Simulation summary

ordered Ge0.5Si2.5N4 [Pm], Al(Si) (site 4 of 5), 1 of 10 replaced; HSE06 (remark: doubtful: the k-mesh, or the interpolation on it, may be too coarse); cell spin magnetic moment 0.999 μB
ordered MoS0.75Te1.25 [Cm], Cl(S) (site 3 of 3), 1 of 6 replaced; r²SCAN+rVV10 (remark: doubtful); cell spin magnetic moment 0.249 μB; maximum atom-resolved spin moment 0.220 μB
InGa5As6 [Pm], Sn(As) (site 3 of 6), Sn doping level: 8.33%; PBE (remark: doubtful); cell spin magnetic moment 0.149 μB; maximum atom-resolved spin moment 0.021 μB
MgSn2O3 [P21/m], Au substituting for Mg, 1 in 4; PBE; cell spin magnetic moment 1 μB; maximum atom-resolved spin moment 0.452 μB
Ta3VO10 [Pm], N(O) (site 2 of 10), N doping level: 5%; PBE; cell spin magnetic moment 1 μB; maximum atom-resolved spin moment 0.537 μB
α-gallium(III) oxide [R-3c], V(Ga)^{×}, supercell of 40 atoms; PBE; cell spin magnetic moment 2.999 μB; maximum atom-resolved spin moment 0.405 μB
CsCaBr3 [P63/mmc], neutral Ca vacancy, 30-atom cell; HSE06; cell spin magnetic moment 2 μB
ordered AlTe0.5Se0.5, I(Te) in a sheet, 1 of 9 replaced; PBE; cell spin magnetic moment 1 μB; maximum atom-resolved spin moment 0.010 μB
LiCo2O4 [Imma], Cu(Li), 1 of 4 replaced; HSE06; cell spin magnetic moment 0.000 μB; maximum atom-resolved spin moment 2.972 μB
ordered SnS1.5Se0.5 [Pmc21], Bi(Se), 1 of 4 replaced; LDA (remark: doubtful); cell spin magnetic moment 0.054 μB; maximum atom-resolved spin moment 0.009 μB
graphite (C) [P63/mmc], Li substituting for C (site 1 of 2), 2.08% Li; r2SCAN (remark: doubtful: the cell's symmetry or starting geometry may have kept it from a lower structure); cell spin magnetic moment 3 μB; maximum atom-resolved spin moment 0.294 μB
ordered Zr0.5Ti0.5O2 [P2/c], V(Ti)^{×}, supercell of 36 atoms; PBE; cell spin magnetic moment 4 μB; maximum atom-resolved spin moment 0.709 μB